At the optB88-vdW//r²SCAN+rVV10 level, the reaction Ru(dmpd)2 → Ru(dmpd)* + dmpd* (Ru(dmpd)2 = bis(2,4-dimethylpentadienyl)ruthenium) on Mo native oxide, modeled as a-MoO3 with 4.1 OH/nm² (surface cell area 1.46 nm²) (remark: not checked against measurements; one patch of a glass that a learned potential made) shows a reaction energy from the separated reactants to the adsorbed products, with the surface annealed of -0.33 eV.
At the PBE0-D3(BJ) level, the gas-phase reaction Mo(CO)5(thf) → Mo(CO)4(thf) + CO (thf: tetrahydrofuran) shows a Mo-C internuclear distance to the outgoing ligand in the undissociated reactant of 2.041 angstrom, a Wiberg-Mayer bond order to the leaving group (total) of 0.83, a relaxed stretching force constant of the bond being broken of 198 N/m, a Bader fragment charge of the leaving ligand before dissociation of -0.27 e and a vertical electronic dissociation energy (unrelaxed fragments) of 189 kJ/mol.
At the harmonic transition-state theory on optB88-vdW//rev-vdW-DF2 level, the reaction Al(N(CH3)2)(Cp)* → Al(Cp)* + N(CH3)2* on Al-terminated Al3Ti(110) (remark: the same calculation in rev-vdW-DF2 missed its lab check on barriers) shows a log10 k_fwd (s⁻¹) at 200 °C of 3.4, a log10 k_fwd (s⁻¹) at 300 °C of 5.2, a log10 k_fwd (s⁻¹) at 400 °C of 6.4 and a log₁₀(k_−1/s⁻¹), reverse step, per site with θ = 1 for each reacting adsorbate, T = 300 °C of 6.9.
According to r²SCAN+rVV10, the reaction BCl3 → BCl2* + Cl* (dissociative adsorption) on pristine Ru(0001) surface (1.01 nm² supercell) has a transition-state interatomic distance of the B–Cl bond broken in the reaction of 2.11 angstrom and a lower limit of the transition-state imaginary frequency of 161 cm-1.
At the HSE06-D3(BJ)//r²SCAN+rVV10 level, the etch step (*Si)SiCl3 + Cl(g) → *Si• + SiCl4(g) (Cl• breaking the last Si-Si back bond; once the site has reacted with 2 Cl2) on Cl-terminated Si(100)-(2×1), one Cl per dimer atom (1.18 nm² supercell) (remark: this method missed its lab check on barriers; includes the strain of a crowded layer; semilocal DFT tends to lower or remove radicals' barriers) shows an activation barrier relative to the adsorbed state of 0.62 eV.
At the PBE0-D3(BJ)//ωB97X-D3(BJ) level, an intermediate of the gas-phase ligand exchange ZrF4 + Al(CH3)2Cl → ZrClF3 + Al(CH3)2F (singlet, with both the old and the new bonds) (remark: not checked against measurements) shows a relative enthalpy ΔH at 298 K (isolated reactants taken as zero) of -118.4 kJ/mol.
According to scalar-relativistic CCSD(T), a free pair of neutral sulfur and selenium atoms (lowest state found, E(AB) − E(A) − E(B)) (remark: not checked against measurements) has a pair potential V(r) at r = 0.9 Å of 145.7 eV, a pair potential V(r) at r = 1 Å of 96.47 eV, a pair potential V(r) at r = 1.1 Å of 62.70 eV, a pair potential V(r) at r = 1.2 Å of 39.27 eV, a pair potential V(r) at r = 1.3 Å of 23.31 eV and a pair potential V(r) at r = 1.4 Å of 12.71 eV.
According to harmonic transition-state theory on optB88-vdW//rev-vdW-DF2, F–P bond scission of PF* to F* + P* over the Co/Si termination of CoSi(100) (remark: the same calculation in rev-vdW-DF2 missed its lab check on barriers) has a log10 k_fwd (s⁻¹) at 200 °C of 9.3, a log10 k_fwd (s⁻¹) at 300 °C of 9.9, a log10 k_fwd (s⁻¹) at 400 °C of 10.3 and a log₁₀(k_−1/s⁻¹), reverse step, per site with θ = 1 for each reacting adsorbate, T = 300 °C of 1.2.
According to HSE06 on r²SCAN+rVV10 geometries, zinc-blende-type Al0.75Sc0.25N alloyed with Gd at a cation fraction of 12.5% (0 GPa, Al30Sc12Gd6N48 quasirandom supercell, single configuration) (remark: not checked against measurements) has an energy referenced to the wurtzite polymorph of 118.0 meV per formula unit.
According to r²SCAN+rVV10//rev-vdW-DF2, monoclinic NbF5 in C2/m, #12 (remark: not checked against measurements; has imaginary modes) has a ΔE_f of -3.36 eV per atom. Experimentally, it has a formation enthalpy of -1813.8 kJ/mol (298 K).
According to DFT-LDA, polar Pca2₁ HfO2 containing Sc on 6.25% of cation sites together with compensating O-site vacancies on 1.56% of O sites (biaxially strained (0%) (111) film, one Hf30Sc2O63 special quasi-random supercell, monodomain state, direction 1 the long axis and direction 3 the polar axis, with P measured from fluorite) (remark: not checked against measurements) has a substrate-clamped piezoelectric constant d33,f in the out-of-plane direction of -1.05 pm/V.
At the HSE06-D3(BJ)//r²SCAN+rVV10 level, MoF6 adsorbed on a full inhibitor layer of ethanol (bound by EtOH + OH* → C2H5O* + H2O; 3.4 per nm²), less one molecule per cell, on amorphous SiO2 with 4.1 OH/nm² (surface cell area 1.45 nm²) (remark: not checked against measurements; one patch of a glass that a learned potential made; the slab has a lower form) shows an energy change on adsorption of the intact molecule (negative if bound) of -0.37 eV.
At the LC-ωPBE-D3(BJ)/SMD//B3LYP-D4 level, Si-O bond scission in Si(CH3)(OH)2-OSiH3 (low-k SiCOH cluster model) by aqueous OH⁻ in the presence of N(CH3)4⁺ (3 additional explicit water molecules, 1 M preassociated etchant, associative pathway) (remark: this method missed its lab check) shows a Gibbs energy change ΔG for forming the prereaction complex from the separated reactants at 25 °C of -16.4 kJ/mol, a free energy of the Si–O bond-forming transition state TS1 relative to the isolated reactants at 25 °C of 50.0 kJ/mol, a Gibbs energy of the addition intermediate at 25 °C measured from the isolated reactants of 30.8 kJ/mol, a Gibbs energy of the Si–O cleavage transition state (TS2) at 25 °C measured from the reactants at infinite separation of 34.1 kJ/mol and a relative free energy of the product complex (PC) at 25 °C, with the sum of the isolated reactants set to zero of -23.2 kJ/mol.
At the ωB97M-V/C-PCM//B3LYP-D4 level, the aqueous oxidation of the Si-Si bond of Si(OH)-Si under the dimer of a nine-atom cage cut from Si(100) and capped with H (a cluster model of silicon) by HO2⁻ (with 3 extra water molecules treated explicitly, 1 mol L⁻¹ etchant, oxidation via a multistep mechanism) (remark: this method missed its lab check; the change with temperature is unreliable) shows a log10(k_Eyring/s⁻¹) per bond at 80 °C with 1 mol/L etchant of 8.3.
At the optB88-vdW//rev-vdW-DF2 level, SiFCH3* dissociation to SiCH3* + F* at the (110) surface of molybdenum (remark: the same calculation in rev-vdW-DF2 missed its lab check) shows a forward activation barrier from the adsorbed reactant of 0.14 eV.
At the r²SCAN+rVV10 level, an isolated Cu adatom on Co(0001) covered with 0.25 ML of C (remark: this method missed its lab check on metal adatoms; the added element's arrangement is assumed) shows an energy of adsorption from the free atom (negative for stable adsorption) of -4.140 eV.
According to HSE06 ΔSCF on r²SCAN geometries, a Zn atom (with a share of the trapped electrons; neighbours O at 1.93, 2.02 and 2.13 Å; nearest metal Ga at 2.35 Å; 3.72 Å from the defect) at interstitial H (charge -1; as a hydroxyl; nearest metals Ga at 2.4 Å, Zn at 2.4 Å, Ga at 2.7 Å, Ga at 2.9 Å and Ga at 2.9 Å) in gallium zinc oxide (amorphous, 2 Ga per 1 Zn) (remark: not checked against measurements; a learned potential made the glass; metals trap two of the electrons, and in HSE06 such forms are almost never as stable as charge +1; includes a lasting rearrangement of the glass; without the cell's charged background, about 0.2 eV higher per unit of positive charge) has a ΔE_B(Zn 2p) with respect to the pristine-film Zn average of -0.22 eV.
At the r²SCAN with semicore states level, an O atom (bonded to 2 In and 1 Ga at 1.84 to 2.13 Å) in amorphous InGaZnO4 quenched at 270 K/ps (quenched structure 8, no defects) (remark: such values missed their lab check; a learned potential made the glass) shows a C_Q(¹⁷O) of 5.09 MHz.
At the PBE0-D3(BJ)//ωB97X-D3(BJ) level, the gas-phase ion-pair formation e⁻ + C2F5CH2OH → CF3CF2CHOH⁺ + H⁻ + e⁻ (parent molecule: 2,2,3,3,3-pentafluoro-1-propanol) (remark: not checked against measurements) shows a 0 K thermochemical limit for the reaction of 11.49 eV.
According to G₀W₀@r²SCAN + r²SCAN relaxation energies, Y on C's site in 3C-SiC in F-43m (remark: a charge may not be stable; less sure for a partly filled d or f shell; not converged with the cell's size; not checked against measurements) has a (+/0) charge transition level above the VBM of 1.77 eV.
At the transition-state theory on r²SCAN+rVV10 level, tricarbonyl(trimethylenemethane)ruthenium adsorbed on a full inhibitor layer of butylamine (bound by BuNH2 → C4H11N*; 1.7 per nm²), less one molecule per cell, on amorphous Si3N4 with 4.3 NH2 and 4.3 NH per nm² (1.16 nm² cell, gas at 10 Pa) (remark: not checked against measurements; one patch of a glass that a learned potential made; the slab has a lower form; with estimated vibrations) shows a base-10 logarithm of the equilibrium fractional coverage of the intact adsorbate at 250 °C, without reactions of -7.4.
According to r²SCAN+rVV10, the reaction Hf(CF3COO)2* + CF3COOH(g) → Hf(CF3COO)3* + H* (on O) at a top Hf atom (originally bonded to 5 O) on clean a-HfO2 (1.19 nm² supercell) (remark: not checked against measurements; a state may be metastable; one patch of a glass that a learned potential made) has a reaction energy of the ligand uptake step of -1.22 eV.
According to PBE0-D3(BJ), the gas-phase reaction Ge(NMe2)4 + H2O → Ge(NMe2)3(OH) + HNMe2 (remark: not checked against measurements) has a reaction enthalpy change, ΔH_rxn (298 K) of -20.8 kJ/mol and a reaction entropy ΔS_r (298 K, 1 bar) of 50 J/(mol K).
According to r²SCAN+rVV10, wurtzite AlN co-doped with Ca (25% of cation sites) and Zr (25% of cation sites) (fully relaxed, one Al24Ca12Zr12N48 SQS, uniform switching through the layered hexagonal (P6_3/mmc) structure) has a cell volume per cation at the saddle point of 25.14 Å³, a transition-state c/a ratio of 1.264 and a calculated band gap E_g (at the transition state) of 1.14 eV.